DFT results

compound & symmetry & method & result \\
\hline
Sb3Te & R-3m & r2SCAN+rVV10 & imaginary part of the dielectric constant due to interband transitions at 3 eV 2.5; imaginary part of the dielectric constant due to interband transitions at 5 eV 0.85 \\
MgRuAl₁₁ & C2/m, no. 12 & DFT (r2SCAN) & imaginary part of the dielectric constant due to interband transitions at 3 eV 18; imaginary part of the dielectric constant due to interband transitions at 5 eV 4.7 \\
YFe₂Ge₂ & I4/mmm, no. 139 & DFT (r2SCAN) & imaginary part of the dielectric constant due to interband transitions at 3 eV 10; imaginary part of the dielectric constant due to interband transitions at 5 eV 9.4 \\
CaZn₂Al & Cmcm, no. 63 & DFT (r2SCAN) & imaginary part of the dielectric constant due to interband transitions at 3 eV 14; imaginary part of the dielectric constant due to interband transitions at 5 eV 3.4 \\
MgPdZn₄ & F4̄3m, no. 216 & DFT (r2SCAN) & imaginary part of the dielectric constant due to interband transitions at 3 eV 19; imaginary part of the dielectric constant due to interband transitions at 5 eV 6.4 \\
Sr3Ca2Au & Immm & DFT (r2SCAN) & imaginary part of the dielectric constant due to interband transitions at 3 eV 1.8; imaginary part of the dielectric constant due to interband transitions at 5 eV 1.9 \\
KPdSb₂ & R3m, no. 160 & r2SCAN+rVV10 & imaginary part of the dielectric constant due to interband transitions at 3 eV 9.8; imaginary part of the dielectric constant due to interband transitions at 5 eV 5.6 \\
LaIr3Ga4 & P4/mmm & DFT (r2SCAN) & imaginary part of the dielectric constant due to interband transitions at 0.5 eV 75; imaginary part of the dielectric constant due to interband transitions at 0.75 eV 41; imaginary part of the dielectric constant due to interband transitions at 1 eV 30; imaginary part of the dielectric constant due to interband transitions at 1.25 eV 20; imaginary part of the dielectric constant due to interband transitions at 1.5 eV 16; imaginary part of the dielectric constant due to interband transitions at 2 eV 20 \\
V₂In & I4/mmm, no. 139 & DFT (r2SCAN) & imaginary part of the dielectric constant due to interband transitions at 3 eV 23; imaginary part of the dielectric constant due to interband transitions at 5 eV 7.8 \\
Pd₇Cu₄Ag & C2/m, no. 12 & DFT (r2SCAN) & imaginary part of the dielectric constant due to interband transitions at 3 eV 11; imaginary part of the dielectric constant due to interband transitions at 5 eV 5.6 \\
Mg5Sn2 & Cmcm & DFT (r2SCAN) & imaginary part of the dielectric constant due to interband transitions at 3 eV 13; imaginary part of the dielectric constant due to interband transitions at 5 eV 2.8 \\
Ba₃AuP & P2₁/m, no. 11 & r2SCAN+rVV10 & imaginary part of the dielectric constant due to interband transitions at 0.5 eV 28; imaginary part of the dielectric constant due to interband transitions at 0.75 eV 14; imaginary part of the dielectric constant due to interband transitions at 1 eV 9.0; imaginary part of the dielectric constant due to interband transitions at 1.25 eV 5.9; imaginary part of the dielectric constant due to interband transitions at 1.5 eV 4.9; imaginary part of the dielectric constant due to interband transitions at 2 eV 5.7 \\
GdMgPd & P6̄2m, no. 189 & DFT (r2SCAN) & imaginary part of the dielectric constant due to interband transitions at 0.5 eV 85; imaginary part of the dielectric constant due to interband transitions at 0.75 eV 57; imaginary part of the dielectric constant due to interband transitions at 1 eV 35; imaginary part of the dielectric constant due to interband transitions at 1.25 eV 26; imaginary part of the dielectric constant due to interband transitions at 1.5 eV 22; imaginary part of the dielectric constant due to interband transitions at 2 eV 14 \\
BaYPdS₃ & Cmcm, no. 63 & DFT (r2SCAN) & imaginary part of the dielectric constant due to interband transitions at 0.5 eV 11; imaginary part of the dielectric constant due to interband transitions at 0.75 eV 10; imaginary part of the dielectric constant due to interband transitions at 1 eV 1.3; imaginary part of the dielectric constant due to interband transitions at 1.25 eV 1.3; imaginary part of the dielectric constant due to interband transitions at 1.5 eV 1.7; imaginary part of the dielectric constant due to interband transitions at 2 eV 1.3 \\
Y₃Pd₂In & P4/mmm, no. 123 & DFT (r2SCAN) & imaginary part of the dielectric constant due to interband transitions at 3 eV 8.7; imaginary part of the dielectric constant due to interband transitions at 5 eV 8.9 \\
Sc₅Zn₂Bi & I4/mcm, no. 140 & DFT (r2SCAN) & imaginary part of the dielectric constant due to interband transitions at 0.5 eV 60; imaginary part of the dielectric constant due to interband transitions at 0.75 eV 48; imaginary part of the dielectric constant due to interband transitions at 1 eV 43; imaginary part of the dielectric constant due to interband transitions at 1.25 eV 25; imaginary part of the dielectric constant due to interband transitions at 1.5 eV 19; imaginary part of the dielectric constant due to interband transitions at 2 eV 10 \\
Mg14NiCu & Amm2 & DFT (r2SCAN) & imaginary part of the dielectric constant due to interband transitions at 0.5 eV 87; imaginary part of the dielectric constant due to interband transitions at 0.75 eV 48; imaginary part of the dielectric constant due to interband transitions at 1 eV 77; imaginary part of the dielectric constant due to interband transitions at 1.25 eV 68; imaginary part of the dielectric constant due to interband transitions at 1.5 eV 43; imaginary part of the dielectric constant due to interband transitions at 2 eV 16 \\
BaYPt₁₀ & Pmmm, no. 47 & DFT (r2SCAN) & imaginary part of the dielectric constant due to interband transitions at 0.5 eV 78; imaginary part of the dielectric constant due to interband transitions at 0.75 eV 50; imaginary part of the dielectric constant due to interband transitions at 1 eV 47; imaginary part of the dielectric constant due to interband transitions at 1.25 eV 38; imaginary part of the dielectric constant due to interband transitions at 1.5 eV 30; imaginary part of the dielectric constant due to interband transitions at 2 eV 23 \\
Sb₄AsTe₇ & P3̄m1, no. 164 & r2SCAN+rVV10 & imaginary part of the dielectric constant due to interband transitions at 0.5 eV 57; imaginary part of the dielectric constant due to interband transitions at 0.75 eV 48; imaginary part of the dielectric constant due to interband transitions at 1 eV 37; imaginary part of the dielectric constant due to interband transitions at 1.25 eV 81; imaginary part of the dielectric constant due to interband transitions at 1.5 eV 74; imaginary part of the dielectric constant due to interband transitions at 2 eV 47 \\
TiTaW₃ & Cm, no. 8 & DFT (r2SCAN) & imaginary part of the dielectric constant due to interband transitions at 3 eV 18; imaginary part of the dielectric constant due to interband transitions at 5 eV 20 \\
Hf2Mo2C3 & C2/m & DFT (r2SCAN) & imaginary part of the dielectric constant due to interband transitions at 3 eV 14; imaginary part of the dielectric constant due to interband transitions at 5 eV 12 \\
TaNiCu2 & Pmmn & DFT (r2SCAN) & imaginary part of the dielectric constant due to interband transitions at 3 eV 19; imaginary part of the dielectric constant due to interband transitions at 5 eV 11 \\
V₅Zn & Cmmm, no. 65 & DFT (r2SCAN) & imaginary part of the dielectric constant due to interband transitions at 0.5 eV 143; imaginary part of the dielectric constant due to interband transitions at 0.75 eV 55; imaginary part of the dielectric constant due to interband transitions at 1 eV 33; imaginary part of the dielectric constant due to interband transitions at 1.25 eV 22; imaginary part of the dielectric constant due to interband transitions at 1.5 eV 19; imaginary part of the dielectric constant due to interband transitions at 2 eV 20 \\
Co3Al9Si & P63/mmc & DFT (r2SCAN) & imaginary part of the dielectric constant due to interband transitions at 0.5 eV 72; imaginary part of the dielectric constant due to interband transitions at 0.75 eV 60; imaginary part of the dielectric constant due to interband transitions at 1 eV 54; imaginary part of the dielectric constant due to interband transitions at 1.25 eV 44; imaginary part of the dielectric constant due to interband transitions at 1.5 eV 39; imaginary part of the dielectric constant due to interband transitions at 2 eV 28 \\